Computed values

1. gaseous SiI(NMe2), name: (dimethylamido)iodosilicon: ωB97X-D3(BJ) Hirshfeld charge on the Si atom 0.19 e, Hirshfeld charge on the I atom -0.14 e, Hirshfeld charge on the dimethylamido ligand -0.04 e
2. gaseous SiCl(OMe)2, name: chlorodimethoxosilicon: ωB97X-D3(BJ) Hirshfeld charge on the Si atom 0.40 e, Hirshfeld charge on the Cl atom -0.14 e, Hirshfeld charge on each methoxo ligand -0.13 e, Hirshfeld spin population on the Si atom 0.68, Hirshfeld spin population on the Cl atom 0.12, Hirshfeld spin population on each methoxo ligand 0.1
3. gaseous SiO2, name: silicon dioxide: ωB97X-D3(BJ) Hirshfeld charge on the Si atom 0.81 e, Hirshfeld charge on each O atom -0.41 e
4. gaseous SiF3(NH3)⁺, singlet, cation of: amminetrifluorosilicon: ωB97X-D3(BJ) Hirshfeld charge on the Si atom 0.78 e, Hirshfeld charge on each F atom -0.13 e, Hirshfeld charge on the ammine ligand 0.60 e
5. gaseous SiOI2⁻, doublet, anion of: diiodooxosilicon: ωB97X-D3(BJ) Hirshfeld charge on the Si atom 0.12 e, Hirshfeld charge on the O atom -0.55 e, Hirshfeld charge on each I atom -0.29 e, Hirshfeld spin population on the Si atom 0.51, Hirshfeld spin population on the O atom 0.14, Hirshfeld spin population on each I atom 0.17
6. gaseous SiF3(NCO), name: trifluoro(isocyanato)silane: ωB97X-D3(BJ) Hirshfeld charge on the Si atom 0.67 e, Hirshfeld charge on each F atom -0.17 e, Hirshfeld charge on the isocyanato ligand -0.14 e
7. gaseous Si(OMe)3(OEt), name: ethoxytrimethoxysilane: ωB97X-D3(BJ) Hirshfeld charge on the Si atom 0.55 e, Hirshfeld charge on each methoxo ligand -0.14 e, Hirshfeld charge on the ethoxo ligand -0.13 e
8. gaseous SiH3Cl, name: chlorosilane: ωB97X-D3(BJ) Hirshfeld charge on the Si atom 0.33 e, Hirshfeld charge on each H atom -0.07 e, Hirshfeld charge on the Cl atom -0.14 e